{"compound": "interstitial hydrogen in amorphous aluminum tin zinc oxide (Al:Sn:Zn = 1:2:4)", "system": "Fermi level at the conduction band minimum, against ½H2", "method": "HSE06 (relaxed in HSE06)", "remark": "a learned potential made the glass; not checked against measurements", "SD of E_form over sites (charge state +1) [eV]": 0.32, "intersite standard deviation of the energy of formation at charge -1 (hydride centres only at charge -1) [eV]": 0.40}
{"compound": "hydroxylated monoclinic HfO2(-111), with 2.3 terminal OH, 2.3 bridging OH and 2.3 H2O per nm²", "system": "Si atom (in Cl4Si2; bonded to 3 Cl and Si) of reacted Si2Cl6 (split into Cl4Si2 (on O) and 2 × Cl (on Hf)), coverage 0.76 per nm²", "method": "r2SCAN+rVV10", "remark": "other products may be lower", "Si-Cl bond length (min) [Å]": 2.04, "longest Si–Cl bond length [Å]": 2.08, "Si–Si bond length [Å]": 2.37, "height relative to the topmost heavy atom of the surface before adsorption [Å]": 1.7}
{"compound": "amorphous oxide of In and Ga in the atomic ratio 1:2", "system": "Ga atom (bonded to 4 O; 2.22 Å from the defect) at interstitial H (charge -1; as H on metal; nearest metals Ga at 1.6 Å, Ga at 2.2 Å, Ga at 2.6 Å, In at 2.8 Å and Ga at 3.1 Å)", "method": "DFT (r2SCAN)", "remark": "such values missed their lab check; a learned potential made the glass; usually not the lowest form at this charge", "C_Q (e²qQ/h) of ⁷¹Ga [MHz]": -28.9, "asymmetry ηQ of the quadrupole coupling tensor": 0.81}
{"compound": "an O vacancy with added H near the interface of amorphous HfO2 on amorphous Al2O3", "system": "0.1 Å into the amorphous Al2O3 from interface 1", "method": "DFT (r2SCAN)", "remark": "one site in one model; one charge is only metastable; the glass itself may hold the carrier; the passivant doesn't stay bonded at the defect; the defect moves or rebonds away from this site; its depth differs with its charge; the same calculation in HSE06 missed its lab check", "Fermi level above the amorphous HfO2 VBM at which charge states +4 and +3 have equal formation energy [eV]": -0.57}
{"compound": "H-transfer step from adsorbed CH3CH2CH to the Rh(100) surface, CH3CH2CH* → CH3CH2C* + H*", "method": "r2SCAN+rVV10//rev-vdW-DF2", "remark": "not checked against measurements", "ΔE_rxn (species adsorbed separately) [eV]": -0.84}
{"compound": "Ni(CO)4* → Ni(CO)3* + CO* on Ni-precovered, Si-terminated NiSi2(111) (15.6 Ni/nm²)", "system": "1.15 nm² cell", "method": "r2SCAN+rVV10//rev-vdW-DF2", "remark": "this method puts whole depositions too far uphill; an adsorbed state may be short-lived; it may split as it lands", "ΔE_rxn (species adsorbed separately) [eV]": -2.89}
{"compound": "AlN", "space_group": "P6_3mc", "system": "ordered substitutional alloy with Sn occupying 1/8 of the Al sites, wurtzite structure, neutral Al7SnN8 cell of symmetry Cm, in tension along [0001], other stresses relaxed", "method": "HSE06 on r2SCAN geometries", "remark": "the cell distorts with no load, and only one orientation of that was followed; on a coarse k-mesh that may miss the band edges", "energy gap Eg at the strain where the r2SCAN stress is largest (top of the filled states to bottom of the empty states, vanishing if the solute adds free electrons or holes) [eV]": 0.00}
{"compound": "amorphous In-Ga-Zn-O (In:Ga:Zn = 3:1:1)", "system": "O atom (bonded to 2 In, 1 Ga and 1 Zn; 3.79 Å from the defect) at interstitial H (charge +1; as a hydroxyl; nearest metals In at 2.5 Å, Ga at 2.6 Å, In at 2.7 Å, In at 2.7 Å and In at 2.7 Å)", "method": "HSE06 on r2SCAN geometries", "remark": "such values missed their lab check; a learned potential made the glass", "¹⁷O C_Q [MHz]": -4.35}
{"compound": "amorphous In-Ga-Zn oxide (In:Ga:Zn = 2:1:2)", "system": "In atom (neighbours O at 2.05, 2.08, 2.09 and 2.09 Å; nearest metal Zn at 3.15 Å; 4.49 Å from the defect) at an O vacancy with one H 3.6 Å away (charge 0; as H on metal; the missing O was bonded to 1 In, 1 Ga and 1 Zn; the metals nearest to the vacant site are In at 1.9 Å, In at 2.0 Å, In at 2.1 Å, In at 3.3 Å and In at 3.8 Å)", "method": "DFT (r2SCAN)", "remark": "a learned potential made the glass; this form is never the stable one in HSE06", "atomic s spin population ρs in the PAW sphere [electrons]": 0.004, "p component of the local spin magnetization in the PAW sphere [electrons]": 0.002, "net spin of d character in the atom's projector augmented-wave sphere [electrons]": 0.001}
{"compound": "Rh2Si", "space_group": "Pnma", "system": "Co2Si-type structure, axes b < a < c, in tension along [100], other stresses relaxed", "method": "DFT-PBEsol", "true stress in tension at 23.8% strain [GPa]": 14.0, "true stress in tension at 24.4% strain [GPa]": 13.9, "true stress in tension at 25% strain [GPa]": 13.6}
{"compound": "cubic BAs", "space_group": "F-43m", "system": "Sc on B's site, in its lowest form at each charge", "method": "hybrid DFT (HSE06)", "remark": "not checked against measurements", "defect level E(+1/0) − Ev, hydrostatic strain with ΔV/V₀ = -1.5% [eV]": 0.124, "defect level E(+1/0) − Ev, hydrostatic strain with ΔV/V₀ = +1.5% [eV]": 0.169, "(+1/0) charge transition level above the VBM at -1% strain under uniaxial stress along [110], most favorable defect orientation [eV]": 0.043, "(+1/0) charge transition level above the VBM at +1% strain under uniaxial stress along [110], most favorable defect orientation [eV]": 0.082}
{"compound": "HfZrO4", "space_group": "Pc", "system": "F on O's site next to Y on Hf's site, polar orthorhombic phase, Hf and Zr in alternate (001) planes, charge -2, on the O site with 2 Zr at 2.04 to 2.16 Å and 1 Hf at 2.13 Å", "method": "DFT (r2SCAN)", "Bader charge of one O atom 3.3 Å from the defect center [e]": -1.34, "Bader charge of one O atom 3.4 Å from the defect center [e]": -1.35, "Bader charge of one O atom 3.5 Å from the defect center [e]": -1.35, "Bader charge of one O atom 3.7 Å from the defect center [e]": -1.32, "Bader charge of one O atom 3.8 Å from the defect center [e]": -1.34, "Bader charge of one Zr atom 4.3 Å from the defect center [e]": 2.65}
{"compound": "amorphous In-Ga-Zn oxide (In:Ga:Zn = 1:1:4)", "system": "Ga atom (bonded to 4 O; 2.78 Å from the defect) at an O vacancy holding two H (charge +2; as one H on metal and a hydroxyl; the missing O was bonded to 2 In and 2 Zn; nearest metals In at 1.9 Å, Zn at 2.1 Å, Zn at 2.2 Å, Ga at 3.1 Å and In at 3.2 Å)", "method": "HSE06 on r2SCAN geometries", "remark": "such values missed their lab check; a learned potential made the glass", "C_Q (e²qQ/h) of ⁷¹Ga [MHz]": -28.9}
{"compound": "transition state of the gas-phase ligand exchange Mo((CH3)3CN)2Cl2 + Si2H6 → MoH((CH3)3CN)2Cl + SiH3SiH2Cl", "system": "singlet path", "method": "ωB97X-D3(BJ)", "r(Si–Cl) for the bond being formed [Å]": 2.33, "Mayer bond order of the incipient Si···Cl bond": 0.66}
{"compound": "Ta", "space_group": "Im-3m", "system": "point defect He_i, under 1 bar of He, if no compound forms", "method": "RPBE on rescaled r2SCAN geometries", "remark": "not checked against measurements", "log10 of the helium solubility (atoms per host atom) at 100 °C": -55.1, "log10 of the helium solubility (atoms per host atom) at 400 °C": -33.0, "log10 of the helium solubility (atoms per host atom) at 800 °C": -22.7}
{"compound": "interstitial O atom close to the interface between SiO2 and Si(001) (model no. 3)", "system": "2.4 Å into the amorphous SiO2 from interface 1, bonded to 2 Si at charge 0, bonded to 2 Si at charge -2, Fermi level at the VBM of Si, against O2 molecules", "method": "hybrid DFT (HSE06)", "remark": "one site in one model; the defect moves or rebonds away from this site; its depth differs with its charge; not checked against measurements", "defect formation energy in charge state -1 [eV]": 1.73}
{"compound": "RuAl", "space_group": "Pm-3m", "system": "vacancy-assisted vanadium migration, starting from V on Ru's site and a vacancy of Ru, whose lowest pair has V moved to Al's site, rich limits set by the pure elements or spontaneous vacancies, ignoring other compounds", "method": "DFT (r2SCAN)", "remark": "this method missed its lab check; an upper bound; diffusion in real samples may be far faster", "activation energy for diffusion including vacancy formation in the ruthenium-rich limit [eV]": 3.25, "activation energy for diffusion including vacancy formation in the aluminum-rich limit [eV]": 1.83}
{"compound": "silanol-terminated SiO2 (α-cristobalite, (101) face) with 4.9 single ≡Si–OH sites per nm²", "system": "C atom (in C6H16HfN2O; bonded to 3 H and C; one of 2 alike) of the adsorbed product of the step O-Hf(NEtMe)3* + O → O-HfO(NEtMe)2* + NEtMe (earlier: Hf(NEtMe)4 binds at O-H and loses NEtMe as HNEtMe), coverage 0.61 per nm²", "method": "r2SCAN+rVV10", "remark": "the product may have lower forms", "C–H bond length [Å]": 1.09, "C–C bond length [Å]": 1.53, "height relative to the topmost heavy atom of the surface before adsorption [Å]": 2.0}
{"compound": "GaN(0001) slab with a mixed top termination of 75% Ga–OH and 25% Ga–H2O", "system": "F atom (in C5HF6O2, which has no bond to the surface; bonded to C; one of 6 alike) of reacted hexafluoroacetylacetone (enol) (split into C5HF6O2 (with no bond to the surface) and H (on O)), coverage 0.95 per nm²", "method": "r2SCAN+rVV10", "remark": "the slab has an unscreened polarization field; the surface is metastable, as it has a lower form; other products may be lower", "F–C bond length [Å]": 1.34, "height relative to the topmost heavy atom of the surface before adsorption [Å]": 3.3}
{"compound": "Ir", "space_group": "Fm-3m", "system": "vacancy-assisted rhodium migration, on Ir's site, paired with a vacancy of Ir", "method": "optB86b-vdW on r2SCAN geometries", "remark": "not checked against measurements", "barrier to long-range 3D migration [eV]": 2.57, "maximum saddle-point energy of the dopant-moving jumps, with the lowest dopant–vacancy pair as zero [eV]": 2.24, "vacancy–solute binding energy, positive for attraction [eV]": 0.01}
{"compound": "SiH3SiH2 adsorbed on Si-terminated Mo3Si(110) precovered with 7.4 Br per nm²", "system": "1.35 nm² cell", "method": "rev-vdW-DF2", "remark": "this method missed its lab check on clean surfaces; the layer rearranges into a higher form than its reference, and a lower one may exist; an adsorbed state may be short-lived", "formation energy ΔEf with respect to gaseous SiH4 and H2 [eV]": 0.13}
{"compound": "interstitial Ir in OH-containing a-SiO2 at one OH group per six Si", "system": "charge +3, Fermi level at mid-gap, mean over cells' lowest sites", "method": "DFT (r2SCAN)", "remark": "not checked against measurements; the glass is a bond-switching model", "solution energy relative to bulk Ir [eV]": 10.64, "insertion energy relative to an isolated Ir atom [eV]": 3.54}
{"compound": "O vacancy near the amorphous ZrO2/amorphous SiO2 interface", "system": "0.6 Å into the amorphous ZrO2 from interface 2, at a site bonded to 1 Si + 2 Zr", "method": "TASK", "remark": "one site in one model; a nearby site is lower; a lower state of another sort isn't counted; includes a wider rearrangement of the stack; not converged with the cell's size; the same calculation in HSE06 missed its lab check", "effective correlation energy U_eff at charge state 0 [eV]": 2.09}
{"compound": "β-Ga2O3", "system": "(Fe_Ga–Ge_Ga) defect complex, in its lowest form at each charge", "method": "DFT (r2SCAN)", "remark": "the supercell may bias an open shell's anisotropy; not checked against measurements", "algebraically smallest eigenvalue of Pij, the elastic dipole tensor, in the +1 charge state with EF at the valence-band edge (positive if the crystal expands) [eV]": 0.2, "P2 (principal elastic dipole components ordered P1 ≤ P2 ≤ P3, positive = expansive), q = +1, EF = E_VBM [eV]": 1.1, "largest principal value of the elastic dipole tensor in charge state +1 with the Fermi level at the VBM (positive for lattice expansion) [eV]": 1.8}
{"compound": "the reaction AlH2(Cp)* → AlH(Cp)* + H* on Al-terminated Ni2Al3(10-11)", "method": "RPBE//rev-vdW-DF2", "remark": "this method puts whole depositions too far uphill; an adsorbate's ring lies on the surface, and has nearly left its metal", "ΔE_rxn (species adsorbed separately) [eV]": -0.33}
{"compound": "the first transition state in the aqueous cleavage of the Si-O bond of Si(NH2)3-OSiH3 (a cluster model of silicon oxynitride) by H2F3⁻", "system": "3 further explicit waters, etchant at 1 mol/L, associative path; at this point: Si-F forms and H transfer", "method": "B3LYP-D4/C-PCM", "r(Si–O_leaving) [Å]": 1.631, "absolute value of the imaginary frequency [cm⁻¹]": 42, "bond-forming Si–F distance [Å]": 2.684, "entering group–reaction centre–leaving group angle [deg]": 173}
{"compound": "gaseous TMCTS", "system": "name: 2,4,6,8-tetramethylcyclotetrasiloxane", "method": "binary-encounter-Bethe (BEB) theory on G0W0 levels//ωB97X-D3(BJ)", "remark": "not checked against measurements", "Maxwellian-averaged ionization rate coefficient at an electron temperature of 2 eV [m³/s]": 4.3e-16, "Maxwellian-averaged ionization rate coefficient at an electron temperature of 3 eV [m³/s]": 4.4e-15, "Maxwellian-averaged ionization rate coefficient at an electron temperature of 5 eV [m³/s]": 3.4e-14, "Maxwellian-averaged ionization rate coefficient at an electron temperature of 10 eV [m³/s]": 2e-13}
{"compound": "zinc-blende InP", "space_group": "F-43m", "system": "(Si_In–H_i) defect complex, charge +1, spin 1/2, about C3v symmetry, nucleus: In with 4 P at 2.54 to 2.59 Å, 6.86 Å from the atom with the most spin, mean of 3 alike", "method": "DD-PBE0 on HSE06 geometries", "remark": "this charge is never the stable one; the isotropic part lacks core polarization", "isotropic hyperfine coupling constant a_iso for ¹¹⁵In [MHz]": 121, "¹¹⁵In anisotropic HF coupling A_aniso (A∥ = A_iso + 2A_aniso) [MHz]": 7.58}
{"compound": "gaseous Si(OEt)4", "system": "name: tetraethoxysilane (TEOS)", "method": "binary-encounter-Bethe (BEB) theory on Hartree-Fock orbitals with an ωB97M-V threshold", "remark": "this method missed its lab check", "total electron-impact ionization cross section at the peak [Å²]": 29.2}
{"compound": "N-substituted t-phase HfO2 (space group P42/nmc), 3.12% of anion sites N, 1.56% of O sites vacant for charge compensation", "system": "clamped to the polar phase's (111) plane at +2% biaxial strain, in its own lowest orientation, Hf32O61N2 cell", "method": "r2SCAN+rVV10", "remark": "this method missed its lab check; the tetragonal cell is distorted, and is tetragonal only on average", "energy relative to the polar orthorhombic Pca2_1 film [meV per formula unit]": 23.1}
{"compound": "MoP", "space_group": "P-6m2", "system": "In dissolved, rich limits set by the pure elements or spontaneous vacancies, ignoring other compounds", "method": "RPBE on r2SCAN geometries", "remark": "not checked against measurements", "equilibrium interstitial diffusion activation energy Q in the Mo-rich limit, measured from its lowest-energy site [eV]": 7.57, "equilibrium interstitial diffusion activation energy Q in the P-rich limit, measured from its lowest-energy site [eV]": 6.95}
{"compound": "oxygen vacancy (V_O) in low-density amorphous InGaZnO4 (ρ = 5.24 g/cm³)", "system": "168-atom sample no. 2", "method": "DD-PBE0 + transition-state theory with r2SCAN prefactors", "remark": "a learned potential made the glass; not checked against measurements", "lg(D / cm² s⁻¹) at 100 °C, Fermi level at EC, with trapping at charge 0": -36.8, "lg(D / cm² s⁻¹) at 200 °C, Fermi level at EC, with trapping at charge 0": -29.3}